Calculated properties

formula  system  functional  remark  most stable charge state q with Fermi level at the valence-band maximum of β-Ga2O3 [e]  ground-state charge q at the n-type limit (E_F = CBM) of β-Ga2O3 [e]
W on Ga's site with added H near the interface of amorphous SiO2 on β-Ga2O3(-201)  2.6 Å into the β-Ga2O3 from interface 1  r2SCAN meta-GGA  one site in one model; shallow levels aren't counted; includes a wider rearrangement of the stack; its depth differs with its charge  4  1
N on O's site near the interface of amorphous Al2O3 on β-Ga2O3(-201)  3.3 Å into the β-Ga2O3 from interface 1  HISS  one site in one model; shallow levels aren't counted; includes a wider rearrangement of the stack; a more oxidized form may be more stable; a charge that is stable in HSE06 wasn't tried in r2SCAN  5  -1